Simulation summary

Formula; Space group; Method; Result
cubic CuNi2O4; Fd-3m; DFT-r2SCAN; formation energy per atom -1.00 eV atom⁻¹
Ti2CH2; P-3m1; r2SCAN+D4; atomic volume 8.2 A^3/atom